DFT results

With DFT (r2SCAN), we obtain for gallium aluminum nitride (GaAlN<sub>2</sub>) (space group No. 156) a formation enthalpy of -1.14 eV atom⁻¹. Calculations on the Ti-Nb-Fe compound TiNbFe<sub>4</sub> (space group No. 186) with DFT (PBEsol) (remark: doubtful: it includes the strain energy of another functional's geometry) yield a formation enthalpy of -0.19 eV atom⁻¹. Calculations on magnesium zinc copper oxide (Mg<sub>2</sub>ZnCuO<sub>4</sub>) (space group No. 6) with RPBE (remark: doubtful: it includes the strain energy of another functional's geometry) yield a formation enthalpy of -1.56 eV atom⁻¹. Calculations on NaHg<sub>2</sub>SI (space group No. 123) with PET-OMAD-S (machine-learned potential) yield a formation enthalpy of -0.41 eV atom⁻¹. With DFT (PBEsol), we obtain for ordered In0.5Ga0.5AlO3 (space group Cm) a formation enthalpy of -2.41 eV atom⁻¹. Calculations on HfZrO4 (space group Cmmm) with DFT (PBE) yield a formation enthalpy of -3.49 eV atom⁻¹. Calculations on osbornite (titanium mononitride) with AM05 (remark: doubtful: it includes the strain energy of another functional's geometry) yield a formation enthalpy of -2.05 eV atom⁻¹. As measured, it has a formation enthalpy of -334 kJ/mol. Calculations on Ge<sub>5</sub>SiN<sub>8</sub> (space group No. 82) with revPBE+D3(BJ) yield a formation enthalpy of -0.16 eV atom⁻¹.